Calculated properties

V₂MnB₂ in Immm by DFT (r2SCAN) -> real part of the dielectric function at 633 nm -1.3, imaginary part of the dielectric function at 633 nm 22
C₃H₇NO₂S in P2₁/c by r2SCAN+rVV10 -> avg. Bader vol. (C) 6.8 Å3, avg. Bader vol. (H) 4.7 Å3, avg. Bader vol. (O) 17.1 Å3, avg. Bader vol. (N) 12.8 Å3, avg. Bader vol. (S) 31.5 Å3
Ba₈Ag₂Au₃ in Cmmm by DFT (r2SCAN) -> DOS at the Fermi level 0.87 per eV per atom
Ag₂NiO₂ in C2/m by DFT (r2SCAN) -> reflectivity at 450 nm 32 %, reflectivity at 550 nm 35 %, reflectivity at 633 nm 34 %, reflectivity at 650 nm 35 %